Simulation summary

r2SCAN meta-GGA predicts that VTiO4 (Pmc21) has a formation energy of -2.92 eV/atom.
r2SCAN+rVV10 predicts that In substituting for Mn in SnMnTl2Cl6 (R-3) (substitution level 1/4) (remark: not the ground state; doubtful: the moment doesn't fit the electron count, so bands are partly filled on this k-mesh) has a total magnetization of the cell of 15 μB and a maximum site-projected spin moment of 4.500 μB.
HSE06 hybrid DFT predicts that Cl substituting for F in CrLaF6 (Fm-3m) (substitution level 1/24) has a calculated maximum bandgap in the neighbourhood of the Fermi energy of 5.338 eV, a calculated E_LUMO − E_HOMO of 5.338 eV, a total magnetization of the cell of 12 μB and a maximum site-projected spin moment of 2.572 μB.
DFT (PBEsol) predicts that Cu substituting for Au (8-fold site) in Al2Au3Sr3 (P21/m) (substitution level 1/12) has a substitutional energy of 1.57 eV.
DFT (PBEsol) gives Co3Rh2 (R-3m) a near-Fermi-level density of states (DOS, window half-width ≈ 0.2 eV) of 1.349 states/eV per atom, a spin polarization near E_F of -16.39 %, a polycrystalline shear modulus in the Voigt-Reuss-Hill approximation of 126.1 GPa, a Hill-averaged Young's modulus of 321.9 GPa, an elastic tensor component C11 of 456.9 GPa and an elastic tensor component C12 of 157.6 GPa.
WC gives LiNa2TeF (P4/mmm) (remark: doubtful: the cell and its end members may not have kept one structure) a mixing energy relative to Na3TeF and Li3TeF in the Pm-3m structure of 37.62 meV/atom.
PET-OMat-S (machine-learned potential) predicts that a neutral Pr-on-Cd antisite defect in CdNi4Pr (F-43m) (24-atom supercell, referenced to the pure elements) has a formation energy of -0.15 eV.
r2SCAN meta-GGA gives neutral Cu in an interstitial position in CoRaO6At (P312) (27 atoms/cell) a maximum host-atom displacement Δr_max of 0.176 Å.
SevenNet-0 (machine-learned potential) predicts that NiNbGe (Pnma) has a formation energy of -0.52 eV/atom.
r2SCAN meta-GGA predicts that CoLuH3 (Cmcm) has a lattice constant a of 3.543 Å, a b lattice parameter of 10.79 Å, a lattice parameter c of 4.422 Å, a mass per unit volume of 9.309 g/cm3, an average nearest-neighbor distance ⟨d_NN⟩ of 1.721 Å and a closest atom–atom distance of 1.547 Å.
DFT-LDA predicts that the (100) surface of NaAlSi (P4/nmm) (10.3 Å film) has an electron work function of 3.73 eV.
PET-MAD-S 1.6 (machine-learned potential) gives Sn substituting for Ge in Rh6HfGe3P (P-6m2) (substitution level 1/9) a substitutional energy of 0.69 eV.